## peroxide O-O bond arising from self-trapping of holes (net charge +2) in amorphous In-Ga-Zn-O with [In]:[Ga]:[Zn] = 10:1:1, on atoms within a few Å of an O site at the top of the valence band, originally bonded to Zn at 1.87 Å, In at 2.05 Å, In at 2.32 Å, Fermi level at the conduction band minimum, against the perfect film
HISS results
remark: a learned potential made the glass; not checked against measurements, and a related check on crystals missed; one site in one model
formation energy (charge +2): 3.12 eV

## loss of H⁺ from [TeO(HO2)(OH)4]⁻ to give [TeO2(HO2)(OH)3]²⁻ in aqueous solution, ligand, in any protonation state: peroxide
ωB97M-V/SMD//B3LYP-D4 with no outer waters and a literature proton hydration energy results
remark: this method missed its lab check; the method's mean absolute error on like measurements is 4.1 log units
pKa at 25 °C: 11.1
standard Gibbs energy of reaction at 25 °C: 63.1 kJ/mol

## bare (100) surface of TiN, ordered monolayer of the phosphonic acid C12H11O3P (R-PO(OH)2 → RPO3H* + ½ H2, R = biphenyl-4-yl), 4.48 molecules per nm², 2 per cell
rev-vdW-DF2 results
mean number of bonds to the surface: 2 per molecule
mean bond length from the molecule's O to the surface's Ti: 2.07 Å

## surface of dried amorphous SiO2, with exposed Si atoms under strain and 1.4 free OH per square nanometre, Al atom (bonded to 3 Cl, and to O of the surface) of intact adsorbed AlCl3, coverage 0.69 per nm²
r2SCAN on r2SCAN+rVV10 geometries results
remark: one small patch, and a learned potential made the glass; the surface is metastable, as it has a lower form; at best metastable, as a reacted form is lower
Bader charge of Al (ground state): 2.41 e
Bader charge of Al (with the core hole, counting its charge): 2.63 e
adsorbate's gain of Bader electrons with the core hole (which overstates the charge transfer): 0.12

## amorphous InGaZnO4 (a-InGaZnO4), In atom (bonded to 6 O; 3.94 Å from the defect) at an O vacancy (charge 0; the missing O was bonded to 3 In and 1 Zn; nearest metals In at 1.7 Å, Zn at 1.7 Å, In at 2.3 Å, In at 2.6 Å and Ga at 3.6 Å)
HSE06 on r2SCAN geometries results
remark: such values missed their lab check, which had only other elements; a learned potential made the glass; the sign means little, as η is near 1
quadrupole coupling C_Q of ¹¹⁵In: 331 MHz

## dimerized Si0.5Ge0.5(100) (2×1) with one Cl adsorbed on every dimer atom, one impact of a neutral 25 eV Ar atom, incident along the normal, on a line that passes 1.58 Å from Cl 1.9 Å above the top and 1.82 Å from Si 2.5 Å below the top, slab at 0 K
r2SCAN molecular dynamics results
remark: not checked against measurements; one trajectory, not a mean
exit angle of the reflected Ar (from the normal): 29 degrees
scattering angle of the reflected Ar (from its incident direction): 151 degrees

## ferroelectric Pca2_1 Hf0.5Zr0.5O2(001) film sandwiched between W(110) electrodes under short-circuit conditions, 8 cation planes thick, ordered alloy, bcc W strained to fit the film, abrupt single-domain model, polarization counted from cubic fluorite, with Ti in place of all the outermost cations at its top interface, polarized toward the top interface, planes counted from the interface that the polarization points away from
r2SCAN+rVV10 results
remark: not checked against measurements
density of states at the Fermi level in cation plane 1: 0.10 per eV per cation
density of states at the Fermi level in cation plane 2: 0.0057 per eV per cation
density of states at the Fermi level in cation plane 3: 0.00028 per eV per cation
density of states at the Fermi level in cation plane 4: 2.4e-05 per eV per cation
density of states at the Fermi level in cation plane 5: 7.9e-05 per eV per cation
density of states at the Fermi level in cation plane 6: 0.0010 per eV per cation

## MoH2(cyclo[CCHCHCHCH])Cp adsorbed on Mo(110)
rev-vdW-DF2 results
remark: this method missed its lab check
formation energy (against Mo(s), CH4(g) and H2(g)): 7.14 eV

## bixbyite diindium trioxide (#206), pair made of an oxygen interstitial and an oxygen interstitial (O_i–O_i), charge +1, spin 1/2, about C1 symmetry, nucleus: In with 5 O at 2.06 to 2.20 Å, 3.02 Å from the atom with the most spin
r2SCAN on HSE06 geometries results
quadrupole coupling eQVzz/h of ¹¹⁵In: 192 MHz
net spin on the atom (in its Voronoi cell): 0.003 electrons

## α-aluminum(III) oxide (#167), interstitial tungsten (W_i), charge +1, spin 1/2, about Ci symmetry, nucleus: Al with 6 O at 1.83 to 2.01 Å, 2.86 Å from the atom with the most spin, mean of 2 alike
HSE06 results
net spin on the atom (in its Voronoi cell): 0.005 electrons
net s spin on the atom (in its PAW sphere): 0.001 electrons
net p spin on the atom (in its PAW sphere): -0.001 electrons
net d spin on the atom (in its PAW sphere): 0.002 electrons

## Sn at the Mo(110)/TiN(001) coincidence interface, substituting for Mo 3.2 Å from the interface plane, one solute atom per 0.84 nm², matched at 12:10 surface cells, rotated by 26.2°, TiN strained by -1.9% and -4.1%
r2SCAN results
remark: not checked against measurements; an idealized interface, with no sites tried inside the TiN
segregation energy from a substitutional site in bulk Mo (negative if bound): -0.57 eV

## N–Cs pair (neutral atoms, isolated), lowest electronic state found, head-on collision, by centre-of-mass energy
scalar-relativistic LDA results
remark: not checked against measurements
distance of closest approach (at 1 eV): 1.612 Å
distance of closest approach (at 3 eV): 1.510 Å
distance of closest approach (at 10 eV): 1.343 Å
distance of closest approach (at 30 eV): 1.152 Å
distance of closest approach (at 100 eV): 0.916 Å
distance of closest approach (at 300 eV): 0.679 Å

## the gas-phase reaction AgCl(CO) → AgCl + CO
PBE0-D3(BJ) results
remark: not checked against measurements
bond dissociation enthalpy at 298 K: 114.4 kJ/mol
reaction entropy at 298 K and 1 bar: 142 J/(mol K)

## Cl-loss channel forming AsClBr⁻ in DEA to gaseous AsCl2Br
PBE0-D3(BJ)//ωB97X-D3(BJ) results
remark: not checked against measurements; a ground state's spin is unsure
thermochemical threshold energy at 0 K: 1.40 eV

## gas-phase reaction SbH2(OiPr) → SbH + iPrOH
PBE0-D3(BJ) results
remark: not checked against measurements; the products need a change of spin
activation enthalpy at 298 K (one step): 183.0 kJ/mol
activation entropy at 298 K and 1 bar (one step): -2 J/(mol K)

## β-Ga2O3(-201) capped with amorphous SiO2, mean line of the regular O atoms inside the amorphous SiO2 in a stack
HSE06 ΔSCF results
remark: one small model of the interface; includes this model's interface dipole
core-level O 1s binding energy (from the valence band maximum of β-Ga2O3, calibrated to one measured line): 529.28 eV